Calculated properties

According to r2SCAN, Rh₃AgIn₄ (R-3m, no. 166) has a rhodium 4d occupation number per atom of 8.5, a centroid of the occupied Rh 4d PDOS (EF = 0) of -2.28 eV, a silver 4d occupation number per atom of 9.7, a centroid of the occupied Ag 4d PDOS (EF = 0) of -5.74 eV, an indium 5s occupation number per atom of 1.0 and a centroid of the occupied In 5s PDOS (EF = 0) of -6.81 eV.
According to r2SCAN, Y₃NiPd₂In₃ (P-62m, no. 189) has an indium 5s occupation number per atom of 1.1, a centroid of the occupied In 5s PDOS (EF = 0) of -5.79 eV, an indium 5p occupation number per atom of 2.3 and a centroid of the occupied In 5p PDOS (EF = 0) of -2.44 eV.
According to r2SCAN, MgPoO₃ (Pnma, no. 62) has a polonium 6p occupation number per atom of 1.7, a band center ε_6p − E_VBM of occupied Po states of -4.33 eV, an oxygen 2p occupation number per atom of 5.2 and a band center ε_2p − E_VBM of occupied O states of -2.46 eV.
At the r2SCAN level, Sc₆ZnGa₃ (P2₁/m, no. 11) shows a scandium 3d occupation number per atom of 1.9, a centroid of the occupied Sc 3d PDOS (EF = 0) of -1.44 eV, a zinc 3d occupation number per atom of 9.9, a centroid of the occupied Zn 3d PDOS (EF = 0) of -7.24 eV, a gallium 4s occupation number per atom of 1.3 and a centroid of the occupied Ga 4s PDOS (EF = 0) of -6.50 eV.
At the r²SCAN+rVV10 level, C18H24F12N8NiP2 (P-1) shows a nickel 3d occupation number per atom of 8.7, a band center ε_3d − E_VBM of occupied Ni states of -1.03 eV, a carbon 2p occupation number per atom of 2.8, a band center ε_2p − E_VBM of occupied C states of -5.77 eV, a phosphorus 3p occupation number per atom of 0.8 and a band center ε_3p − E_VBM of occupied P states of -8.72 eV.
At the r2SCAN level, ZrPd4Pt (Cmmm) shows a zirconium 4d occupation number per atom of 2.7, a centroid of the occupied Zr 4d PDOS (EF = 0) of -3.41 eV, a palladium 4d occupation number per atom of 9.3, a centroid of the occupied Pd 4d PDOS (EF = 0) of -2.82 eV, a platinum 5d occupation number per atom of 9.0 and a centroid of the occupied Pt 5d PDOS (EF = 0) of -3.48 eV.
At the r²SCAN+rVV10 level, SrSnOTe (Pnma) shows a tin 5s occupation number per atom of 1.7, a band center ε_5s − E_VBM of occupied Sn states of -6.04 eV, a tin 5p occupation number per atom of 1.8, a band center ε_5p − E_VBM of occupied Sn states of -3.62 eV, an oxygen 2p occupation number per atom of 5.2 and a band center ε_2p − E_VBM of occupied O states of -3.62 eV.
At the r2SCAN level, Nb5Ir4Zn (P4/mmm) shows a niobium 4d occupation number per atom of 4.3, a centroid of the occupied Nb 4d PDOS (EF = 0) of -2.53 eV, an iridium 5d occupation number per atom of 7.9, a centroid of the occupied Ir 5d PDOS (EF = 0) of -3.24 eV, a zinc 3d occupation number per atom of 9.9 and a centroid of the occupied Zn 3d PDOS (EF = 0) of -7.15 eV.
At the r2SCAN level, RbAg₂F₅ (C2/c, no. 15) shows a rubidium 4p occupation number per atom of 6.0, a band center ε_4p − E_VBM of occupied Rb states of -8.57 eV, a silver 4d occupation number per atom of 9.3, a band center ε_4d − E_VBM of occupied Ag states of -2.79 eV, a fluorine 2p occupation number per atom of 5.7 and a band center ε_2p − E_VBM of occupied F states of -3.25 eV.
At the r2SCAN level, ScNi₃Ge₂ (P6₃/mmc, no. 194) shows a germanium 4p occupation number per atom of 3.2 and a centroid of the occupied Ge 4p PDOS (EF = 0) of -3.90 eV.
At the r2SCAN level, Sc₆SbS₄ (Cmcm, no. 63) shows a scandium 3d occupation number per atom of 2.0, a centroid of the occupied Sc 3d PDOS (EF = 0) of -2.87 eV, an antimony 5s occupation number per atom of 1.6, a centroid of the occupied Sb 5s PDOS (EF = 0) of -10.22 eV, an antimony 5p occupation number per atom of 4.0 and a centroid of the occupied Sb 5p PDOS (EF = 0) of -3.38 eV.
According to r²SCAN+rVV10, C₄H₆ClCuN₁₀ (P2/c, no. 13) has a hydrogen 1s occupation number per atom of 0.6, a band center ε_1s − E_VBM of occupied H states of -6.36 eV, a chlorine 3p occupation number per atom of 5.7 and a band center ε_3p − E_VBM of occupied Cl states of -2.13 eV.
According to r²SCAN+U, CrTiGeO₆ (P4₂nm, no. 102) has a chromium 3d occupation number per atom of 3.9, a band center ε_3d − E_VBM of occupied Cr states of -3.10 eV, a titanium 3d occupation number per atom of 1.8, a band center ε_3d − E_VBM of occupied Ti states of -3.76 eV, a germanium 4s occupation number per atom of 0.6 and a band center ε_4s − E_VBM of occupied Ge states of -8.08 eV.
According to r²SCAN+rVV10, Ag₂AuGeSe₄ (I-4, no. 82) has a germanium 4p occupation number per atom of 2.2, a selenium 4p occupation number per atom of 4.6 and a centroid of the occupied Se 4p PDOS (EF = 0) of -3.20 eV.
According to r²SCAN+rVV10, Ag(PF₆)₂ (P-1, no. 2) has a silver 4d occupation number per atom of 9.3, a band center ε_4d − E_VBM of occupied Ag states of -1.88 eV, a phosphorus 3p occupation number per atom of 0.8, a band center ε_3p − E_VBM of occupied P states of -6.02 eV, a fluorine 2p occupation number per atom of 5.5 and a band center ε_2p − E_VBM of occupied F states of -2.93 eV.
According to r²SCAN+rVV10, In2Te2S (C2/m) has an indium 5s occupation number per atom of 1.1, a band center ε_5s − E_VBM of occupied In states of -5.61 eV, an indium 5p occupation number per atom of 1.6, a tellurium 5s occupation number per atom of 1.7, a band center ε_5s − E_VBM of occupied Te states of -10.34 eV and a tellurium 5p occupation number per atom of 4.3.
At the r²SCAN+rVV10 level, TlMg₂In₂Cl₇ (C2/m, no. 12) shows a chlorine 3p occupation number per atom of 5.6 and a band center ε_3p − E_VBM of occupied Cl states of -2.55 eV.
According to r2SCAN, Hf2NbGa2 (P4/mbm) has a gallium 4p occupation number per atom of 2.4 and a centroid of the occupied Ga 4p PDOS (EF = 0) of -2.41 eV.
According to r2SCAN, SrCa₂IrO₆ (P2₁/c, no. 14) has an iridium 5d occupation number per atom of 6.0, a band center ε_5d − E_VBM of occupied Ir states of -4.92 eV, an oxygen 2p occupation number per atom of 5.1 and a band center ε_2p − E_VBM of occupied O states of -2.47 eV.
At the r2SCAN level, ZrNiBi (F-43m) shows a zirconium 4d occupation number per atom of 3.2, a centroid of the occupied Zr 4d PDOS (EF = 0) of -3.12 eV, a nickel 3d occupation number per atom of 8.9, a centroid of the occupied Ni 3d PDOS (EF = 0) of -3.00 eV, a bismuth 6s occupation number per atom of 1.6 and a centroid of the occupied Bi 6s PDOS (EF = 0) of -12.65 eV.
According to r2SCAN, KBiF6 (P42/mcm) has a potassium 3p occupation number per atom of 6.0, a band center ε_3p − E_VBM of occupied K states of -8.43 eV, a bismuth 6s occupation number per atom of 0.9, a band center ε_6s − E_VBM of occupied Bi states of -7.26 eV, a bismuth 6p occupation number per atom of 0.8 and a band center ε_6p − E_VBM of occupied Bi states of -2.91 eV.
According to r2SCAN, La2YMg3Ir2Pt (Amm2) has an iridium 5d occupation number per atom of 8.3, a centroid of the occupied Ir 5d PDOS (EF = 0) of -2.39 eV, a platinum 5d occupation number per atom of 9.3 and a centroid of the occupied Pt 5d PDOS (EF = 0) of -3.48 eV.
At the r²SCAN+rVV10 level, Sr₃Al₂As₄ (C2/c, no. 15) shows an aluminum 3p occupation number per atom of 1.9, an arsenic 4s occupation number per atom of 1.6, a band center ε_4s − E_VBM of occupied As states of -10.30 eV, an arsenic 4p occupation number per atom of 4.4 and a band center ε_4p − E_VBM of occupied As states of -2.01 eV.
At the r2SCAN level, CeRh (Cmcm, no. 63) shows a cerium 5d occupation number per atom of 2.4, a centroid of the occupied Ce 5d PDOS (EF = 0) of -2.40 eV, a cerium 4f occupation number per atom of 1.0, a centroid of the occupied Ce 4f PDOS (EF = 0) of -1.11 eV, a rhodium 4d occupation number per atom of 8.2 and a centroid of the occupied Rh 4d PDOS (EF = 0) of -2.84 eV.
According to r2SCAN, La2Pd3CuGa4 (P-4m2) has a lanthanum 5d occupation number per atom of 2.0, a centroid of the occupied La 5d PDOS (EF = 0) of -2.42 eV, a lanthanum 4f occupation number per atom of 0.2, a centroid of the occupied La 4f PDOS (EF = 0) of -1.79 eV, a palladium 4d occupation number per atom of 9.2 and a centroid of the occupied Pd 4d PDOS (EF = 0) of -3.49 eV.
At the r2SCAN level, Ca3Au2Zn9 (Immm) shows a gold 5d occupation number per atom of 9.8, a centroid of the occupied Au 5d PDOS (EF = 0) of -4.93 eV, a zinc 3d occupation number per atom of 10 and a centroid of the occupied Zn 3d PDOS (EF = 0) of -7.53 eV.
According to r2SCAN, La₂IrZn (P2₁/m, no. 11) has a zinc 3d occupation number per atom of 9.9 and a centroid of the occupied Zn 3d PDOS (EF = 0) of -7.43 eV.
According to r2SCAN, Cr₃SnN (P-4m2, no. 115) has a chromium 3d occupation number per atom of 4.9, a centroid of the occupied Cr 3d PDOS (EF = 0) of -2.40 eV, a tin 5s occupation number per atom of 1.4, a centroid of the occupied Sn 5s PDOS (EF = 0) of -8.64 eV, a tin 5p occupation number per atom of 3.1 and a centroid of the occupied Sn 5p PDOS (EF = 0) of -3.66 eV.
At the r²SCAN+rVV10 level, Tl₃YSn₂Se₆ (C2/m, no. 12) shows a thallium 6s occupation number per atom of 1.9, a centroid of the occupied Tl 6s PDOS (EF = 0) of -5.01 eV, a thallium 6p occupation number per atom of 1.0, an yttrium 4d occupation number per atom of 1.7, a tin 5s occupation number per atom of 1.6 and a centroid of the occupied Sn 5s PDOS (EF = 0) of -6.45 eV.
According to r2SCAN, Pd₉PtAu₂ (P4/mmm, no. 123) has a palladium 4d occupation number per atom of 9.3, a centroid of the occupied Pd 4d PDOS (EF = 0) of -2.41 eV, a platinum 5d occupation number per atom of 8.9, a centroid of the occupied Pt 5d PDOS (EF = 0) of -2.96 eV, a gold 5d occupation number per atom of 9.7 and a centroid of the occupied Au 5d PDOS (EF = 0) of -4.02 eV.
At the r2SCAN level, La₂Pd₉Sb₃ (Cmcm, no. 63) shows a lanthanum 5d occupation number per atom of 2.0, a centroid of the occupied La 5d PDOS (EF = 0) of -2.88 eV, a lanthanum 4f occupation number per atom of 0.2, a centroid of the occupied La 4f PDOS (EF = 0) of -2.33 eV, a palladium 4d occupation number per atom of 9.4 and a centroid of the occupied Pd 4d PDOS (EF = 0) of -3.01 eV.
According to r2SCAN, Rb₆Si₁₀O₂₃ (Amm2, no. 38) has a rubidium 4p occupation number per atom of 6.0, a band center ε_4p − E_VBM of occupied Rb states of -8.82 eV, a silicon 3p occupation number per atom of 0.9, a band center ε_3p − E_VBM of occupied Si states of -4.96 eV, an oxygen 2p occupation number per atom of 5.2 and a band center ε_2p − E_VBM of occupied O states of -2.95 eV.